DFT results

Ba₂YO₃F (100) surface (#129), d_slab = 4.3 Å by PBEsol → surface energy per unit area 0.58 J/m2